Compound & Space group & System & Functional & Result \\
\hline
Au$_{9}$CuAg$_{2}$ & Cmmm, #65 & at 4 GPa & GGA-PBEsol & volume 16 Å³/atom \\
MgSnSi$_{2}$O$_{6}$ & R-3, #148 & R3 order with 25% unlike pairs & rev-vdW-DF2 & energy relative to the R3 order with 100% unlike pairs -128.7 meV/atom \\
AlB$_{2}$N$_{2}$P & P3m1, #156 & at 4 GPa & r²SCAN & volume 9 Å³/atom \\
C12H12N2Te2 & P-1 & at 8 GPa & HISS & electron effective mass 0.61 m_e \\
CsPbSiO$_{3}$F & P-6m2, #187 & on the lattice of CsPbCO3F & M05-2X & computed band gap 7.0 eV \\
AuPt$_{5}$ & C2/m, #12 & at 16 GPa & r²SCAN & lattice constant a 9.158 Å; lattice constant b 2.739 Å; lattice constant c 7.815 Å; density 21.94 g/cm³; mean distance to the nearest neighbour 2.734 Å; mean distance from the Au site to its 12 nearest neighbours 2.767 Å \\
Cr$_{2}$O$_{3}$ & Immm, #71 & spins 120° spiral & GGA-PBEsol & mean distance to the nearest neighbour 1.968 Å \\
Li$_{3}$In$_{2}$ & R-3m, #166 & - & LAK & computed band gap 0.0 eV \\